First-principles data

barium–lead neutral-atom pair in isolation, lowest electronic state found, head-on collision, by centre-of-mass energy
functional: scalar-relativistic MP2
remark: not checked against measurements; lacks spin-orbit coupling, which matters here
r_min at 1 eV: 2.458 Å
r_min at 3 eV: 2.252 Å
r_min at 10 eV: 1.973 Å
r_min at 30 eV: 1.678 Å
r_min at 100 eV: 1.343 Å

alpha-alumina, calcium substituting for aluminum, charge -1, no free-carrier scattering, 1e20 defects/cm³, averaged over directions
functional: PBEsol (partly with r²SCAN force constants) + T-matrix and Boltzmann transport
remark: the same calculation in r2SCAN missed its lab check on dopants that give free carriers; the defect's scattering is probably a little low
κ_lat at 300 K with the defect modeled as a pure force-constant perturbation: 30.4 W/(m·K)

2×1-reconstructed Si(001), otherwise H-terminated, reaction BCl3(g) → BCl2* + Cl* (dissociative adsorption; BCl2 goes to the Ge atom and Cl to the Si atom) at the two atoms of one dimer (bare Si and bare Ge), 2.36 nm² cell
functional: rev-vdW-DF2//r²SCAN+rVV10
remark: not checked against measurements
adsorption energy before reaction (negative if bound): -0.38 eV
product energy referenced to the separated reactants: -1.82 eV

[Co(NH3)3(H2O)3]²⁺ in aqueous solution, octahedral, quartet
functional: B3LYP-D4/C-PCM with no outer waters
maximum harmonic vibrational wavenumber: 3833 cm⁻¹